First-principles data

Within HSE06 on r2SCAN geometries, an In atom (bonded to 6 O; 2.70 Å from the defect) at interstitial H (charge +1; as a hydroxyl; nearest metals Zn at 2.4 Å, Zn at 2.4 Å, Zn at 2.5 Å, In at 2.7 Å and Zn at 2.7 Å) in In-Zn-O in the amorphous phase (In:Zn at. ratio 1:5) (remark: such values missed their lab check, which had only other elements; a learned potential made the glass) is found to have a C_Q (e²qQ/h) of ¹¹⁵In of 211 MHz.

Within DFT-r2SCAN, an In atom (bonded to 4 O at 2.02 to 2.08 Å) in amorphous InGaZnO_x (In/Ga/Zn molar ratio 1/4/1) (defect-free, quenched sample 6) (remark: such values missed their lab check, which had only other elements; a learned potential made the glass) is found to have a C_Q (e²qQ/h) of ¹¹⁵In of -177 MHz and an asymmetry parameter of the nuclear quadrupole interaction of 0.82.

An In atom (bonded to 6 O; 3.62 Å from the defect) at interstitial H (charge +1; as a hydroxyl; nearest metals In at 2.7 Å, In at 2.7 Å, In at 2.9 Å, Zn at 3.1 Å and In at 3.1 Å) in amorphous InGaZnO_x (In/Ga/Zn molar ratio 10/1/1) was studied in LAK on r2SCAN geometries (remark: such values missed their lab check, which had only other elements; a learned potential made the glass), where its C_Q (e²qQ/h) of ¹¹⁵In equals 128 MHz.

An In atom (bonded to 5 O; to 6 O without the defect; 3.93 Å from the defect) at an O vacancy (charge +2; the missing O was bonded to 4 In; nearest metals In at 2.1 Å, In at 2.3 Å, In at 2.6 Å, In at 2.7 Å and In at 3.3 Å) in amorphous In2O3 was studied in DFT-r2SCAN (remark: such values missed their lab check, which had only other elements; a learned potential made the glass), where its C_Q (e²qQ/h) of ¹¹⁵In equals 246 MHz and its asymmetry parameter of the nuclear quadrupole interaction equals 0.81.

Within HSE06 on r2SCAN geometries, an In atom (bonded to 4 O; 3.68 Å from the defect) at an O vacancy (charge +2; the missing O was bonded to 3 In and 1 Zn; nearest metals Zn at 1.8 Å, In at 2.5 Å, In at 2.7 Å, In at 2.7 Å and Zn at 3.0 Å) in In-Zn-O in the amorphous phase (In:Zn at. ratio 1:1) (remark: such values missed their lab check, which had only other elements; a learned potential made the glass; includes a lasting rearrangement of the glass) is found to have a C_Q (e²qQ/h) of ¹¹⁵In of 322 MHz.

Within LAK on r2SCAN geometries, an In atom (bonded to 5 O; to 4 O without the defect; 3.97 Å from the defect) at an O vacancy with one H 4.4 Å away (charge +1; as H on metal; the missing O was bonded to 1 In and 2 Ga; the metals nearest to the vacant site are Ga at 2.1 Å, Ga at 2.5 Å, In at 2.7 Å, In at 3.1 Å and Ga at 3.2 Å) in In-Ga-O in the amorphous phase (In:Ga at. ratio 2:1) (remark: such values missed their lab check, which had only other elements; a learned potential made the glass) is found to have a C_Q (e²qQ/h) of ¹¹⁵In of -338 MHz.

Within HSE06 on r2SCAN geometries, an In atom (neighbours O at 2.07, 2.09, 2.21, 2.22, 2.26 and 2.47 Å; nearest metal Ga at 2.95 Å; 3.39 Å from the defect) at an O vacancy (charge +2; the missing O was bonded to 1 In and 2 Ga; nearest metals Ga at 1.8 Å, Ga at 2.3 Å, In at 2.5 Å, In at 3.1 Å and In at 3.4 Å) in In-Ga-O in the amorphous phase (In:Ga at. ratio 1:1) (remark: such values missed their lab check, which had only other elements; a learned potential made the glass) is found to have a C_Q (e²qQ/h) of ¹¹⁵In of -299 MHz and an asymmetry parameter of the nuclear quadrupole interaction of 0.31.

Within HSE06 on r2SCAN geometries, an In atom (bonded to 5 O; 1.96 Å from the defect) at an O vacancy (charge +2; the missing O was bonded to 3 In and 1 Zn; nearest metals In at 2.0 Å, Zn at 2.3 Å, In at 2.4 Å, In at 2.7 Å and In at 3.5 Å) in In-Zn-O in the amorphous phase (In:Zn at. ratio 1:3) (remark: such values missed their lab check, which had only other elements; a learned potential made the glass; includes a lasting rearrangement of the glass) is found to have a C_Q (e²qQ/h) of ¹¹⁵In of 277 MHz.

Within LAK on r2SCAN geometries, an In atom (bonded to 6 O; to 5 O without the defect; 3.69 Å from the defect) at an O vacancy with one H 3.2 Å away (charge -1; as H on metal; the missing O was bonded to 1 In, 1 Ga and 1 Zn; the metals nearest to the vacant site are In at 1.7 Å, In at 2.0 Å, In at 2.3 Å, Zn at 2.3 Å and Zn at 3.7 Å) in amorphous In-Ga-Zn oxide (In:Ga:Zn = 5:1:6) (remark: such values missed their lab check, which had only other elements; a learned potential made the glass; the structure isn't a minimum in HSE06; metals trap two of the electrons, and in HSE06 such forms are almost never as stable as charge +1) is found to have a C_Q (e²qQ/h) of ¹¹⁵In of -141 MHz.

Within DFT-r2SCAN, an In atom (bonded to 5 O; 3.96 Å from the defect) at an O vacancy (charge +2; the missing O was bonded to 3 In and 1 Ga; nearest metals In at 1.9 Å, In at 2.2 Å, Ga at 2.4 Å, In at 2.6 Å and In at 3.3 Å) in In-Ga-O in the amorphous phase (In:Ga at. ratio 3:1) (remark: such values missed their lab check, which had only other elements; a learned potential made the glass) is found to have a C_Q (e²qQ/h) of ¹¹⁵In of 193 MHz and an asymmetry parameter of the nuclear quadrupole interaction of 0.57.

Within LAK on r2SCAN geometries, an In atom (bonded to 5 O; 3.73 Å from the defect) at an O vacancy holding two H (charge 0; as two H on metals; the missing O was bonded to 2 In and 2 Zn; nearest metals In at 2.0 Å, Zn at 2.0 Å, Zn at 2.2 Å, In at 2.7 Å and Ga at 3.3 Å) in amorphous InGaZnO4 (cooled at 3 K/ps) (remark: such values missed their lab check, which had only other elements; a learned potential made the glass) is found to have a C_Q (e²qQ/h) of ¹¹⁵In of -191 MHz.

An In atom (bonded to 6 O; 2.16 Å from the defect) at an O vacancy with one H 4.1 Å away (charge +1; as H on metal; the missing O was bonded to 4 In; the metals nearest to the vacant site are In at 2.2 Å, In at 2.3 Å, In at 2.5 Å, In at 2.7 Å and Zn at 2.9 Å) in In-Zn-O in the amorphous phase (In:Zn at. ratio 5:1) was studied in DFT-r2SCAN (remark: such values missed their lab check, which had only other elements; a learned potential made the glass), where its C_Q (e²qQ/h) of ¹¹⁵In equals -309 MHz and its asymmetry parameter of the nuclear quadrupole interaction equals 0.37.

Within DFT-r2SCAN, an In atom (bonded to 5 O at 2.08 to 2.19 Å) in amorphous InGaZnO_x (In/Ga/Zn molar ratio 2/1/2) (defect-free, quenched sample 6) (remark: such values missed their lab check, which had only other elements; a learned potential made the glass) is found to have a C_Q (e²qQ/h) of ¹¹⁵In of -54 MHz and an asymmetry parameter of the nuclear quadrupole interaction of 0.65.

Within HSE06 on r2SCAN geometries, an In atom (bonded to 6 O at 2.14 to 2.26 Å) in amorphous InGaZnO_x (In/Ga/Zn molar ratio 3/1/1) (defect-free, quenched sample 6) (remark: such values missed their lab check, which had only other elements; a learned potential made the glass; the sign means little, as η is near 1) is found to have a C_Q (e²qQ/h) of ¹¹⁵In of -193 MHz.

Within LAK on r2SCAN geometries, an In atom (bonded to 6 O; 3.71 Å from the defect) at interstitial H (charge -1; as H on metal; nearest metals Ga at 1.7 Å, In at 1.9 Å, Ga at 2.8 Å, Ga at 3.0 Å and Ga at 3.0 Å) in amorphous In-Ga-Zn oxide (In:Ga:Zn = 2:3:1) (remark: such values missed their lab check, which had only other elements; a learned potential made the glass; usually not the lowest form at this charge) is found to have a C_Q (e²qQ/h) of ¹¹⁵In of -167 MHz.

An In atom (bonded to 5 O; 3.56 Å from the defect) at an O vacancy (charge +2; the missing O was bonded to 3 In; nearest metals In at 2.0 Å, In at 2.3 Å, Zn at 3.3 Å, In at 3.3 Å and In at 3.6 Å) in In-Zn-O in the amorphous phase (In:Zn at. ratio 2:1) was studied in HSE06 on r2SCAN geometries (remark: such values missed their lab check, which had only other elements; a learned potential made the glass; the structure isn't a minimum in HSE06; includes a lasting rearrangement of the glass), where its C_Q (e²qQ/h) of ¹¹⁵In equals 131 MHz.